| Crystal | Space group | Functional | Remark | Result | expt. |
|---|---|---|---|---|---|
| MnMoO4 | Pnma | HSE06 hybrid DFT | - | theoretical least direct gap 3.96 eV; theoretical band gap with spin-orbit coupling 3.93 eV; density 4.09 g/cm³; energy above competing phases 7 meV/atom | MnMoO4 (monoclinic, C2/m): density = 4.05 g/cm³ (298 K) |
| BaSrTbBiO6 | F-43m | HSE06 hybrid DFT | 4f levels left out | theoretical least direct gap 3.90 eV; theoretical band gap with spin-orbit coupling 3.91 eV | - |
| CaAgCuCl4 | P21 | r2SCAN meta-GGA | - | theoretical least direct gap 2.25 eV | - |
| Ca3TiOS4 | Pnnm | r2SCAN meta-GGA | - | theoretical least direct gap 1.56 eV | - |
| KCaCl3F18 | No. 143 | HSE06 hybrid DFT | - | theoretical least direct gap 4.76 eV | - |
| Ag2TaXeF11 | No. 15 | HSE06+D3 | - | theoretical least direct gap 2.09 eV; density 4.99 g/cm³ | - |
| HgThSe4 | No. 12 | r2SCAN+rVV10 | - | theoretical least direct gap 1.55 eV | - |
| SiTeSe | No. 14 | r2SCAN+rVV10 | - | theoretical least direct gap 1.89 eV | - |
| CaSiO3 | No. 148 | HSE06 hybrid DFT | - | theoretical least direct gap 8.01 eV | - |
| CdFe2Te4 | No. 31 | HSE06 hybrid DFT | - | theoretical least direct gap 1.29 eV; theoretical band gap with spin-orbit coupling 1.16 eV | - |
| SrFeSiO4 | No. 62 | r2SCAN+U | - | theoretical least direct gap 2.84 eV | - |
| NiIn2O5 | No. 135 | r2SCAN+U | - | theoretical least direct gap 1.06 eV | - |
| GaBAs2 | I-42d | HSE06 hybrid DFT | - | theoretical least direct gap 1.61 eV | - |
| CdGaAsS | No. 160 | HSE06 hybrid DFT | - | theoretical least direct gap 1.39 eV; theoretical band gap with spin-orbit coupling 1.29 eV | - |
| Pd2SiS4 | No. 129 | HSE06 hybrid DFT | - | theoretical least direct gap 1.68 eV | - |
| K2ReCl2F4 | I4/mmm | r2SCAN meta-GGA | - | theoretical least direct gap 2.13 eV | - |
| MgZn2Te3 | P31 | HSE06 hybrid DFT | - | theoretical least direct gap 2.55 eV; theoretical band gap with spin-orbit coupling 2.25 eV | - |
| Cs3Cu2O5 | No. 63 | r2SCAN+U | - | theoretical least direct gap 1.21 eV | - |
| SrCl2 | P42/mnm | HSE06 hybrid DFT | - | theoretical least direct gap 6.63 eV | SrCl2 (Fm-3m): band gap = 7.5 eV |
| CuMg4V2O10 | P1 | HSE06 hybrid DFT | - | theoretical least direct gap 3.01 eV; density 3.75 g/cm³ | - |
| CaHg2Cl6 | No. 162 | HSE06 hybrid DFT | - | theoretical least direct gap 3.92 eV; theoretical band gap with spin-orbit coupling 3.45 eV | - |
| FeInO3 | No. 160 | HSE06 hybrid DFT | - | theoretical least direct gap 3.05 eV | - |
| Zn2AsN3 | No. 44 | HSE06 hybrid DFT | - | theoretical least direct gap 1.83 eV | - |
| AlVBO4 | No. 62 | r2SCAN+U | - | theoretical least direct gap 3.53 eV | - |